{"compound": "hexagonal EuCdSn", "space_group": "#186", "system": "(10-10) facet, t_film = 4.2 Å", "method": "HSE", "spin polarization near the Fermi level [%]": 54.32, "maximum site-projected spin moment [μ_B]": 7.009}